- α-cristobalite SiO2(101) surface with 4.9 single silanol groups per nm², Mn atom (in C7H9Mn; bonded to 5 C, and to 2 O of the surface) of the adsorbed product of the step O-H* + Mn(EtCp)2 → O-Mn(EtCp)* + EtCpH, areal coverage of 0.61 per square nanometer: HSE06 ΔSCF on r2SCAN+rVV10 geometries (remark: its lab check passed, but had no case like this; its calibration, in a metal, may not carry over; the product may have lower forms; less sure, as electrons probably drifted into a level that the hole pulls down; about the mean of a spin-split line; less sure for a transition metal in a compound) Mn 2p3/2 binding energy (referenced to the vacuum level of the adsorbate-free surface, calibrated to one measured line) 646.36 eV